crystal, symmetry, case, method, remark, result
ordered Sc₀.₅In₀.₂₅Al₀.₂₅N, P4mm, "(110) surface plane, 8.9 Å film", DFT (PBEsol), -, IP 4.02 eV
ZrTi₅C₆, P-3m1, -, DFT (PBEsol), -, DOS within ~0.4 eV of EF 0.166 states/eV per atom
BaPt2GeBi, P21/m, "(010) surface, 7.0 Å film", r2SCAN meta-GGA, -, E_surf 0.68 J m-2
ordered Hf₁.₅Ti₁.₅CN₂, P3m1, "Mo-for-Hf substitution (Mo(Hf)) (site 2 of 3), 1 in 12", TM, -, DOS within ~0.4 eV of EF 0.301 states/eV per atom
AlIn₃SbTe₃, Immm, -, DFT (PBEsol), -, mean atomic volume 27.6 Å^3/atom
NaFeSe₂O₈, C2/m, -, r2SCAN meta-GGA, -, total magnetic moment per cell 15 Bohr magnetons; largest on-site spin moment 4.150 Bohr magnetons
BaAl₂Te₄, P4/nbm, "(100) surface plane, 8.4 Å film", r2SCAN+D3(BJ), -, IP 5.81 eV
K₂LaYO₄, P2/m, "Sr-for-K substitution (Sr(K)) (site 2 of 2), 1 in 8", HSE06 hybrid DFT, -, theoretical width of the largest electronic gap close to EF 4.746 eV; theoretical energy of the lowest unoccupied state relative to the highest occupied state 0.000 eV
BaAuSn₃, I4mm, "In-for-Au substitution (In(Au)), 1 in 5", PET-MAD-S 1.6 (machine-learned potential), -, substitutional energy 0.98 eV
TiNbAu, P4/nmm, -, HSE06 hybrid DFT, doubtful: it includes the strain energy of another functional's geometry, E_form -0.29 eV per atom
Ag₂Cu₃F₈, C2/m, -, HSE06 hybrid DFT, -, theoretical bandgap energy 3.55 eV
ZrTi₂C₃, I4/mmm, "(110) surface plane, 8.9 Å film", PET-MAD-S 1.6 (machine-learned potential), -, E_surf 1.82 J m-2
Ti₂BN, Cmcm, "(001) surface plane, 9.0 Å film", TASK, -, theoretical bandgap energy 0.00 eV
Sn₄Si₄CGe₇, Pm, "neutral vacant Ge site (Va(Ge)) (site 2 of 7), 32-atom cell, from the pure elements", DFT (PBEsol), -, formation energy E_f 2.03 eV
Au₂SnBi₂, P2₁/m, "(010) surface plane, 6.5 Å film", DFT (PBEsol), -, E_vac − EF 4.15 eV
Ba₂LiAg₃In₃Ge, P-4m2, -, DFT (PBEsol), doubtful: the cell and its end members may not have kept one structure, ΔH_mix relative to Ba₂LiAg₃In₄ (P-4m2) and Ba₂LiAg₃Ge₄ (P-4m2) 27.88 meV per atom
Cd₅HgS₂Se₄, P3, "Ag-for-Cd substitution (Ag(Cd)) (next to 1 S and 3 Se), 1 in 15", DD-PBE0, doubtful, total magnetic moment per cell 1 Bohr magnetons
Hf₂Te₃, R-3, "neutral vacant Hf site (Va(Hf)) (8-fold site), 30-atom cell, Te-rich", DFT (PBEsol), -, formation energy E_f -1.54 eV
CoPdNi, C2/m, "(001) surface plane, 10.1 Å film", PBEsol+DMFT, -, long-time d-shell moment in the paramagnet (maximum over sites) 1.738 Bohr magnetons; largest instantaneous d-shell moment m_inst 1.935 Bohr magnetons
ordered Hf₀.₅Zr₀.₅STe, -, "Bi-for-Te substitution (Bi(Te)) (next to 2 Hf and 1 Zr) in a sheet, 12.5% Bi", HSE06 hybrid DFT, doubtful, E_vac − EF 5.15 eV
CdSn₃Te₄, P4/mmm, "(110) surface plane, 15.5 Å film", DFT (PBEsol), doubtful, DOS within ~0.2 eV of EF 0.186 states/eV per atom
Mg₂Pt₉Ga, P4/mmm, "neutral vacant Pt site (Va(Pt)) (site 2 of 4), 24-atom cell, from the pure elements", r2SCAN meta-GGA, -, formation energy E_f 1.44 eV
RuCu, P-6m2, -, BLYP, -, DOS within ~0.2 eV of EF 1.222 states/eV per atom; Fermi-surface average of vF 3.671 10⁵ m/s
Pb2GeBr6, P-31m, "sheet, 2 layers", rVV10, -, theoretical bandgap energy 2.30 eV